Calculated properties

Compound & Space group & Functional & Result \\
\hline
hexagonal cesium chromium sulfide CsCr3S3 & P63/m, #176 & r2SCAN & density 3.87 g/cm³; energy above competing phases -26 meV/atom; cohesive energy 3.87 eV/atom \\
triclinic lithium cobalt vanadium fluoride LiCoVF7 & P-1, #2 & r²SCAN+U & largest atomic moment 2.60 μB; magnetisation 0.00 T; lead of parallel spins over the best other order -10 meV per magnetic atom \\
orthorhombic potassium sodium copper oxide KNaCu2O4 & Cmcm, #63 & r²SCAN+rVV10 & calculated band gap 0.8 eV \\
monoclinic NH4P & P21/c, #14 & r²SCAN+D4 & magnetic moment 0.0 μB/atom \\
LiIO3 & P63 & HSE06 & calculated least direct gap 5.22 eV \\
NbNI & R-3m & r²SCAN+rVV10 & volume 20 Å³/atom \\
hexagonal Hf5Si3B & P63/mcm, #193 & r²SCAN+rVV10 & density 11.00 g/cm³; energy above competing phases 67 meV/atom; cohesive energy 6.86 eV/atom; states at Fermi level 0.57 per eV per atom \\
tetragonal magnesium manganese selenide MgMnSe2 & I-42d, #122 & HSE06 & calculated band gap 3.5 eV \\